Task: estimate the DFT-r2SCAN result for an O vacancy with added NH near the a-SiO2/a-InGaZnO4 interface (5.6 Å into the a-SiO2 from interface 1) (remark: one site in one model; a lower state of another sort isn't counted; not checked against measurements).
Answer: binding energy (positive if bound) relative to a free NH radical (charge +2 before and after) 1.58 eV, binding energy (positive if bound) relative to a free NH radical (Fermi level at the VBM of amorphous InGaZnO4) 1.81 eV, binding energy (positive if bound) relative to a free NH radical (Fermi level at mid-gap of amorphous InGaZnO4) 2.86 eV and binding energy (positive if bound) relative to a free NH radical (Fermi level at the CBM of amorphous InGaZnO4) 4.37 eV

Q: What does LAK on r2SCAN geometries give for a Zn atom (bonded to 4 O; 2.53 Å from the defect) at interstitial H (charge -1; as a hydroxyl; nearest metals Zn at 2.5 Å, Zn at 2.5 Å, Ga at 2.6 Å, Ga at 2.6 Å and Ga at 2.9 Å) in In-Ga-Zn oxide (amorphous, 1:2:1 metal atomic ratio) (remark: such values missed their lab check; a learned potential made the glass; metals trap two of the electrons, and in HSE06 such forms are almost never as stable as charge +1; includes a lasting rearrangement of the glass; the sign means little, as η is near 1)?
A: The quadrupole coupling C_Q of ⁶⁷Zn is 20.2 MHz.

Task: estimate the BEEF-vdW on rev-vdW-DF2 geometries result for an ordered monolayer of the phosphonic acid C12H27O3P (R-PO(OH)2 → RPO3H* + H*, R = dodecyl, H* on a surface anion) on clean wurtzite ZnO(10-10) (1-molecule cell, 2.98 molecules/nm²) (remark: this kind of calculation missed its lab check; such changes were mostly too negative).
Answer: change in work function on coating (the step in the vacuum level, with no band bending) -0.50 eV

Q: What does RPBE on rescaled r2SCAN geometries give for a free-standing [2-1-10] nanowire (d = 0.85 nm) of Al3 Ir1 (#194) (16 atoms/cell, cell formula Al12Ir4, 300 K, I ∥ wire axis) (remark: not checked against measurements; partly reconstructed from the ideal cut)?
A: The ballistic conductance (Fermi level shifted by -0.2 eV) is 1.53 G₀, the ballistic conductance (Fermi level shifted by -0.1 eV) is 2.53 G₀, the ballistic conductance (Fermi level shifted by +0.1 eV) is 4.60 G₀ and the ballistic conductance (Fermi level shifted by +0.2 eV) is 4.56 G₀.

Task: estimate the optB88-vdW//rev-vdW-DF2 result for the elementary step SiH2Cl2* → SiH2Cl* + Cl* on NbSi2(10-12) (Si termination) with CH3O pre-adsorbed at 7.8 per nm² (slab cell with a surface area of 1.53 nm²) (remark: not checked against measurements; the surface itself rearranges; an adsorbed state may be short-lived; it may split as it lands; the layer rearranges into a higher form than its reference, and a lower one may exist).
Answer: reaction energy (each species adsorbed separately) 0.51 eV

Q: What does r2SCAN ΔSCF on r2SCAN+rVV10 geometries give for a Hf atom (bonded to 3 N and 5 C, and to Ge of the surface) of intact adsorbed HfCp(NMe2)3 on pristine Si0.5Ge0.5(100) with buckled dimers in a p(2×2) arrangement (θ = 0.82 nm⁻²) (remark: its lab check passed, but had no case like this; one random arrangement of the alloy; partly dissociated, with a bond stretched by over 18%; its calibration, in a metal, may not carry over; at best metastable, as a reacted form is lower; less sure for a transition metal in a compound)?
A: The core-level Hf 4f7/2 binding energy (from the vacuum level of the adsorbate-free surface, calibrated to one measured line) is 20.82 eV.

Q: What does ωB97M-V//r2SCAN+rVV10 give for the reaction HfI2* + F* + SiI4(g) → HfI3* + SiFI3(g) at the added Hf atom (originally bonded to 6 F) on (100) surface of HfF4 with one extra HfF4 unit (1.52 nm² slab cell) (remark: not checked against measurements)?
A: The reaction energy of the ligand's uptake is -0.12 eV.

Q: What does rev-vdW-DF2 give for Ta(CH3)3Cl2 adsorbed on Cl-precovered (7.2 nm⁻²) Al-terminated Al3Ta(110) (slab cell with a surface area of 1.4 nm²) (remark: the surface itself rearranges; the layer rearranges into a lower form than its reference; the layer has a lower arrangement that the search missed; may include a further rebuilding of the surface)?
A: The net Bader charge on the adsorbate is -0.06 e, the work function change on adsorption is -0.60 eV and the highest harmonic wavenumber of the adsorbate is 3022 cm-1.

Q: What does PBEsol on HSE06 geometries give for a nearest-neighbor F_O–F_O pair in α-quartz GeO2 (charge +1, spin 1/2, about C1 symmetry, nucleus: O with 2 Ge at 1.74 to 1.76 Å, 3.07 Å from the atom with the most spin) (remark: this charge is never the stable one)?
A: The isotropic ¹⁷O hyperfine coupling a is -16.2 MHz, the axial ¹⁷O hyperfine coupling b (A∥ = a + 2b) is -3.21 MHz, the quadrupole coupling eQVzz/h of ¹⁷O is -7.14 MHz and the net spin on the atom (in its Voronoi cell) is 0.030 electrons.

Q: What does RPBE give for in-plane migration of the substitutional Co plus Al-site vacancy pair along the Σ3 (111)[1-10] symmetric tilt boundary of RhAl with the CsCl structure (remark: not checked against measurements)?
A: The migration barrier (along [1-10]) is 1.84 eV, the migration barrier (along [11-2]) is 1.84 eV, the migration barrier in the easiest direction minus the bulk's is -0.54 eV and the migration barrier in the easiest direction minus the bulk's, plus the segregation energy is -1.34 eV.

Q: What does LAK on r2SCAN geometries give for an O atom (neighbours Ga at 1.87 Å (which has 4 O), In at 2.18 Å (5 O), In at 2.26 Å (3 O), In at 2.34 Å (6 O); 2.45 Å from the defect) at an O vacancy (charge 0; the missing O was bonded to 2 In and 1 Ga; nearest metals In at 1.4 Å, Ga at 1.8 Å, In at 2.9 Å, In at 3.3 Å and Zn at 3.5 Å) in In-Ga-Zn oxide (amorphous, 3:1:1 metal atomic ratio) (remark: such values missed their lab check; a learned potential made the glass; includes a lasting rearrangement of the glass)?
A: The quadrupole coupling C_Q of ¹⁷O is 2.64 MHz and the field-gradient asymmetry η is 0.52.

Q: What does B3LYP-D4/C-PCM with 12 explicit outer waters give for aqueous [Ti(C6H4O2)2(OH)2]²⁻ (octahedral, singlet, ligand bound by 4 phenolic O; ligand, in any protonation state: catecholate)?
A: The mean bond length from Ti to the ligand's phenolic O is 1.996 Å, the mean bond length from Ti to hydroxide is 1.926 Å, the number of hydrogen bonds donated to the outer waters is 0.00 and the number of hydrogen bonds accepted from the outer waters is 9.

Q: What does LAK on r2SCAN geometries give for a Zn atom (bonded to 4 O; 3.02 Å from the defect) at interstitial H (charge -1; as a hydroxyl; nearest metals In at 2.7 Å, Zn at 2.7 Å, Zn at 2.7 Å, Ga at 2.9 Å and Zn at 3.0 Å) in amorphous In-Ga-Zn oxide (In:Ga:Zn = 2:1:2) (remark: such values missed their lab check; a learned potential made the glass; metals trap two of the electrons, and in HSE06 such forms are almost never as stable as charge +1; includes a lasting rearrangement of the glass)?
A: The quadrupole coupling C_Q of ⁶⁷Zn is 21.3 MHz.

Q: What does B3LYP-D4/C-PCM with 12 explicit outer waters give for aqueous-phase [Hg(C6H5N3)(H2O)5]2+ (octahedral, singlet, ligand bound by 1 ring N, protonated at ring N; ligand, in any protonation state: benzotriazole)?
A: The mean bond length from Hg to the ligand's ring N is 2.189 Å, the mean bond length from Hg to water is 2.501 Å, the number of hydrogen bonds donated to the outer waters is 10 and the number of hydrogen bonds accepted from the outer waters is 4.

Q: What does RPBE at r2SCAN's lattice give for N_O in sinoite (Si2N2O) (charge state +1, Cs symmetry)?
A: The mean distance from N to 2 Si neighbours (for the defect's N) is 1.712 Å.

Task: estimate the transition-state theory on rev-vdW-DF2//r2SCAN+rVV10 result for the reaction O-Sn(NMe2)2(OH)* + H2O → O-Sn(NMe2)(OH)2* + HNMe2 (co-reactant's ligand exchange; following O-H* + Sn(NMe2)4 → O-Sn(NMe2)3* + HNMe2 and then O-Sn(NMe2)3* + H2O → O-Sn(NMe2)2(OH)* + HNMe2; the grafted Sn is bonded to one O of the surface) on α-cristobalite SiO2(101) surface with 4.9 single silanol groups/nm² (A_cell = 1.63 nm²) (remark: r2SCAN+rVV10 missed its lab check on barriers; the products lie above the transition state).
Answer: log10 of the rate of crossing the barrier in s⁻¹ (from the gas at 1 Torr, per free site, 200 °C) 4.6, log10 of the rate of crossing the barrier in s⁻¹ (from the gas at 1 Torr, per free site, 300 °C) 3.8, log10 of the rate of crossing the barrier in s⁻¹ (from the gas at 1 Torr, per free site, 400 °C) 3.3, log10 of the rate constant of crossing the barrier in s⁻¹ (from the adsorbed state, 100 °C) 8.0, log10 of the rate constant of crossing the barrier in s⁻¹ (from the adsorbed state, 200 °C) 8.8 and log10 of the rate constant of crossing the barrier in s⁻¹ (from the adsorbed state, 300 °C) 9.3

Q: What does DFT-PBEsol give for in-plane migration of the substitutional Ru plus Al-site vacancy pair along the Σ3 (111)[1-10] symmetric tilt boundary of IrAl with the CsCl structure (remark: not checked against measurements; not relaxed in its magnetic state)?
A: The migration barrier (along [1-10]) is 1.91 eV, the migration barrier (along [11-2]) is 1.91 eV, the migration barrier in the easiest direction minus the bulk's is -1.86 eV and the migration barrier in the easiest direction minus the bulk's, plus the segregation energy is -1.59 eV.

Q: What does HSE06 ΔSCF on r2SCAN+rVV10 geometries give for a C atom (in CH3In; bonded to 3 H and In) of the adsorbed product of the step O-H* + O-InMe2* → (O)2InMe* + CH4 (earlier: InMe3 binds at O-H and loses Me as CH4) on rutile SnO2(110) hydroxylated to 4.7 terminal OH and 4.7 bridging OH per nm² (θ = 0.78 nm⁻²) (remark: not checked against measurements; the product may have lower forms)?
A: The core-level C 1s binding-energy shift (relative to C bonded to 3 H and In in gaseous InMe3) is 0.00 eV.

Task: estimate the r2SCAN on r2SCAN+rVV10 geometries result for the reaction P=O + HCl → P(Cl)-OH of one molecule with one P=O bond in Si32P4O74 model of phosphosilicate glass with one phosphorus atom per eight silicon atoms (for one 1.45 Å P=O bond giving a low transition state and a low product, where the attacked P has 4 O nearest neighbours and the double-bonded O has 1 P) (remark: barely checked against measurements; the glass is a bond-switching model; probably about 0.2 eV too low, to judge by coupled cluster on molecules; a higher saddle may lie on the way).
Answer: transition-state energy (relative to the free gas and the empty glass) 1.19 eV and activation barrier (from the molecule's lowest state beside the bond) 0.06 eV

Task: estimate the r2SCAN+rVV10 result for the etch step (*Ge)2(*GeH)Ge(OH) + HF(g) + HF(g) → (*Ge)(*GeH)GeF(OH) + *GeH + HF(g) (HF breaking the Ge-Ge back bond, with a second HF as the proton's relay) on Ge(100)-2×1 with each dimer capped by one OH and one H and all OH aligned along one side of the row (reacting Ge with initial Ge–O 1.80 Å and Ge–Ge 2.44, 2.45, 2.52 Å, 2.44 Å bond cleaved, 1.28 nm² supercell).
Answer: length of the new Ge-F bond in the product 1.78 Å and length of the new Ge-H bond in the product 1.53 Å

Task: estimate the DFT-HSE06 result for Al_Y in cubic Y2O3 (#206) (Y site, CN = 6 (O), d_avg = 2.28 Å, M = 1 μB (q = +1), 0 μB (q = 0)) (remark: the carrier changes its orbital on the way; the host also self-traps holes; from an extrapolated curve; such barriers missed their lab check, and real ones can be far lower).
Answer: classical capture barrier from the configuration-coordinate curves (hole capture at charge 0) 0.01 eV

Task: estimate the r2SCAN+rVV10 + harmonic transition-state theory on rescaled rev-vdW-DF2 geometries and vibrations result for N penetration into γ-TiAl through its Al-terminated (110) surface (indices of the four-atom cell, 1.5 N atoms/nm², from its most stable site on the surface to that up to 2.15 Å deep) (remark: not checked against measurements; the slab may have a lower magnetic state).
Answer: log10 of the rate constant in s⁻¹ (200 °C) -6.1, log10 of the rate constant in s⁻¹ (300 °C) -2.8 and log10 of the rate constant in s⁻¹ (400 °C) -0.4

Q: What does harmonic transition-state theory on rev-vdW-DF2 give for SiHCl3* → SiHCl2* + Cl* on Si-terminated C54-TiSi2(111) with 13.2 F/nm² preadsorbed (slab cell with a surface area of 1.36 nm²) (remark: this method missed its lab check on clean surfaces' barriers; the surface itself rearranges; the layer rearranges into a lower form than its reference; counts from the reactant's rearranged layer; the search may have missed a lower arrangement of the layer; may include a further rebuilding of the surface; the layer is metastable; may be too fast, as any rise to the separated fragments isn't counted; further bonds break past the saddle)?
A: The log10 of the forward rate constant in s⁻¹ (200 °C) is -15.5, the log10 of the forward rate constant in s⁻¹ (300 °C) is -10.7 and the log10 of the forward rate constant in s⁻¹ (400 °C) is -7.4.

Task: estimate the RPBE ΔSCF on r2SCAN+rVV10 geometries result for a C atom (bonded to H, 2 C and Hf, and to Mo of the surface) of intact adsorbed HfCp(NMe2)3 on bare Mo(110) (coverage 0.89 per nm²) (remark: its lab check passed, but had no case like this; partly dissociated, with a bond stretched by over 18%).
Answer: core-level C 1s binding energy (from the Fermi level, calibrated to one measured line) 284.05 eV

Task: estimate the HSE06 on r2SCAN geometries result for a Zn atom (bonded to 4 O; 3.68 Å from the defect) at an O vacancy (charge 0; the missing O was bonded to 3 In and 1 Zn; nearest metals In at 2.2 Å, In at 2.3 Å, Zn at 2.4 Å, Zn at 3.2 Å and Zn at 3.2 Å) in In-Ga-Zn oxide (amorphous, 2:1:3 metal atomic ratio) (remark: such values missed their lab check; a learned potential made the glass; it may ionize in a larger cell; includes a lasting rearrangement of the glass).
Answer: quadrupole coupling C_Q of ⁶⁷Zn -20.9 MHz

Task: estimate the RPBE//rev-vdW-DF2 result for the reaction NiCp(NO)* → Ni(cyclo[CCHCHCHCH])(NO)* + H* on Al/Ni-terminated NiAl(110) precovered with 10.7 H per nm² (slab cell with a surface area of 0.94 nm²) (remark: the layer rearranges into a higher form than its reference, and a lower one may exist; the barrier may be too high, as the path starts above the reactants' lowest state).
Answer: activation barrier from the adsorbed reactant 2.34 eV

Q: What does r2SCAN+rVV10 on rev-vdW-DF2 geometries give for an ordered monolayer of the thiol C11H22S (R-SH → RS* + ½ H2, R = undec-10-enyl) on (110) face of bare tantalum (1-molecule cell, 4.35 molecules/nm²) (remark: not checked against measurements)?
A: The reaction energy per molecule (from the uncoated surface and the gas, negative if favourable) is -3.88 eV and the work function of the uncoated surface is 5.01 eV.

Q: What does r2SCAN molecular dynamics give for the recoil ejection of Al from the surface of clean Al(111) + 29.0 F/nm² (kick along the outward normal to the Al atom, which has 6 Al-F and 3 Al-Al bonds to the surface and lies 0.98 Å below the highest atom, 0.83 nm² cell at 0 K, one trajectory after a recoil of 22.91 eV)?
A: The magnetic moment within the Al's atomic spheres (at 4.28 fs) is 0.00 μB, the magnetic moment within the Al's atomic spheres (at 8.94 fs) is 0.00 μB, the magnetic moment within the Al's atomic spheres (at 13.04 fs) is 0.15 μB, the magnetic moment within the Al's atomic spheres (at 18.05 fs) is 0.27 μB, the magnetic moment within the Al's atomic spheres (at 22.48 fs) is 0.28 μB and the magnetic moment within the Al's atomic spheres (at 28.44 fs) is 0.15 μB.

Task: estimate the DD-PBE0 on HSE06 geometries result for a nearest-neighbor Hf_Si–O_N pair in β-Si3N4 (charge 0, spin 1/2, on the N site with 3 Si at a mean 1.73 Å, about Cs symmetry, nucleus: Si with 1 O at 1.70 Å and 3 N at 1.70 to 1.75 Å, 2.96 Å from the atom with the most spin) (remark: this charge is never the stable one; the isotropic part lacks core polarization).
Answer: isotropic ²⁹Si hyperfine coupling a -11.6 MHz and axial ²⁹Si hyperfine coupling b (A∥ = a + 2b) -0.64 MHz

Task: estimate the r2SCAN ΔSCF result for a Ti atom (bonded to 5 N at 2.02 to 2.21 Å; 2.2 Å from the defect's centre; in the electrode's outer plane) at an O vacancy (2.2 Å into the amorphous Al2O3 from the electrode's outer plane) in a stack of amorphous Al2O3 film with TiN(001) top and bottom electrodes (remark: atoms' shifts narrowly missed their lab check; one small model of the interface; the stack has a lower, rebuilt form).
Answer: core-level Ti 2p binding-energy shift (relative to the same atom without the defect) -0.06 eV

Q: What does B3LYP-D4/C-PCM with no outer waters give for the aqueous [Cu(NH3)(H2O)5]³⁺ ion (geometry: octahedral, multiplicity: 3)?
A: The O-H bond length of the most positive H is 0.977 Å, the zero-point energy is 438.8 kJ/mol and the coordination number of Cu is 6.

Task: estimate the DD-PBE0 on r2SCAN geometries result for an extra La atom in amorphous GeO2 (charge +1, Fermi level at mid-gap, mean over cells' lowest sites) (remark: not checked against measurements; a learned potential made the glass).
Answer: solution energy (against a free La atom) -10.56 eV